Calculated properties

Compound, Space group, Case, expt., Method, Remark, Result
La2Pt2In, "P4/mbm, #127", -, -, DFT (r2SCAN), -, DOS near EF (about ±0.4 eV) 0.602 states/eV per atom
YRuIn5, "P4/mmm, #123", "neutral Y(i), 28-atom supercell", -, PBEsol+DMFT, -, maximum long-time d-shell magnetic moment in the paramagnetic phase 0.062 μB; largest equal-time local magnetic moment of any d shell 1.445 μB
NbCoSi(001) surface, "P4/nmm, #129", t_film = 6.2 Å, -, r²SCAN+rVV10, -, workfunction 3.5 eV
MgCN2, I-42d, -, -, DFT (r2SCAN), -, theoretical largest energy gap near the Fermi level 4.607 eV; theoretical energy separation between the highest filled and lowest empty states 4.607 eV
MgCu2Se2, -, "(11-20) film, about 8 Å thick (on the ordered crystal's own axes), with Te for the outermost Se", -, DFT (r2SCAN), -, conduction band minimum below the vacuum level 3.6 eV
MgZn2S3(010) surface, "Imm2, #44", t_film = 5.8 Å, -, SevenNet-l3i5 (machine-learned potential), -, specific surface energy 0.5 J/m^2
InSiTe3, P-31m, "Tl substituting for Si, 1 in 6", -, r²SCAN+rVV10, -, theoretical largest energy gap near the Fermi level 0.444 eV; theoretical energy separation between the highest filled and lowest empty states 0.000 eV
Cu2HgSiSSe3(010) surface, "Cm, #8", t_film = 4.0 Å, -, DFT-LDA, -, specific surface energy 0.6 J/m^2
Ca2GeP2(100) surface, "Cmc21, #36", t_film = 3.8 Å, -, hybrid DFT (HSE06), -, conduction band minimum below the vacuum level 1.7 eV
Zn2In3AlO8, R-3m, "neutral Al-on-Zn antisite, 28-atom cell", -, DFT (r2SCAN), -, average nearest-neighbor outward relaxation at the defect site -0.155 Å; maximum atomic displacement in the host lattice 0.159 Å
NbPd2Al3, "P4/mmm, #123", -, -, DFT (PBEsol), -, DOS near EF (about ±0.4 eV) 0.373 states/eV per atom
Y3Cu2In3(10-10) surface, "P-62m, #189", t_film = 6.5 Å, -, hybrid DFT (HSE06), -, workfunction 3.3 eV
Hf4Ru5Sn(101) surface, "P4/mmm, #123", t_film = 9.5 Å, -, mTASK, -, workfunction 2.7 eV
TiMoB4, P6/mmm, "C substituting for B, 1 in 16", -, HSEsol, -, DOS near EF (about ±0.4 eV) 0.281 states/eV per atom
ordered Hf0.5Ti0.5SSe, "P2/m, #10", "2D sheet, layer count 1", -, DFT (r2SCAN), -, conduction band minimum below the vacuum level 5.6 eV
ordered Ga0.5Al0.5Se0.5S0.5, "P3m1, #156", "2D sheet, layer count 4", -, N12-SX, doubtful, ionisation energy 4.2 eV
Co2NiAgAl4, C2/m, "Ir substituting for Co, 1 in 8", -, DFT (r2SCAN), -, energy of substitution -1.0 eV
Sr6Mg2N, "Fm-3m, #225", "neutral Sr(Mg), 36-atom supercell", -, DFT (PBEsol), -, DOS near EF (about ±0.4 eV) 0.969 states/eV per atom
ordered Zr0.5Ti0.5Ge0.5Si1.5, "C2221, #20", "neutral V(Zr), 36-atom supercell", -, r²SCAN+SOC, -, DOS near EF (about ±0.4 eV) 0.404 states/eV per atom
BaAlP2O8, P-3m1, -, -, SevenNet-l3i5 (machine-learned potential), -, Voigt–Reuss–Hill shear modulus 38.57 GPa; VRH Young's modulus 98.61 GPa; C11 174.3 GPa; C12 84.52 GPa; C13 38.99 GPa; C33 75.76 GPa
ZnCo3Te4O12, "P-1, #2", -, -, r²SCAN+rVV10, not the ground state, atomic volume 12 Å³ per atom
wurtzite-derived ZnSiN2, -, "As(Si), 1 out of 8", -, DFT (r2SCAN), -, total spin magnetic moment of the cell 1 μB; largest on-site spin moment 0.246 μB
CeAl(110) surface, "Cmcm, #63", t_film = 8.6 Å, -, PBEsol+SOC, -, net magnetization 0.4 μ_B/atom
ordered InAs0.4Sb0.6(11-20) surface, "R-3m, #166", t_film = 6.1 Å, "bulk InAs0.4Sb0.6 (alloy, F-43m): optical gap = 0.1 eV (298 K, approximate composition of gap minimum; may be raised by Moss-Burstein shift, optical absorption)", DFT (r2SCAN), -, theoretical energy band gap 0.0 eV
Ba2CoAgN, "P4/mmm, #123", "B(N), 1 out of 6", -, hybrid DFT (HSE06), -, DOS near EF (about ±0.4 eV) 0.422 states/eV per atom
InGa2P2Sb(010) surface, "Cm, #8", t_film = 6.2 Å, -, DFT (PBEsol), -, conduction band minimum below the vacuum level 4.8 eV
HfSi2, "C2/c, #15", "Sc(Hf), 1 out of 10", -, DFT (r2SCAN), -, energy of substitution -0.2 eV
Nb8Mn5Fe3, "Pm-3m, #221", -, -, HISS, doubtful: it includes the strain energy of another functional's geometry, "E_mix (ref. NbMn and NbFe, both Pm-3m) 55.98 meV atom⁻¹"
Ga7P3As3Sb, "R3m, #160", -, -, DFT (r2SCAN), -, length of lattice vector a 3.987 Å; cell parameter along the c axis 68.50 Å
SrSc2In3, P4/mmm, "Ag substituting for In (14-fold site), 1 in 12", -, r²SCAN+SOC, -, DOS near EF (about ±0.4 eV) 0.632 states/eV per atom
FePt2Cu, Pmmm, "Mn substituting for Fe, 1 in 8", -, DFT (PBEsol), -, energy of substitution -0.5 eV
MnFePdNi(11-20) surface, "P3m1, #156", t_film = 3.8 Å, -, hybrid DFT (HSE06), -, workfunction 3.9 eV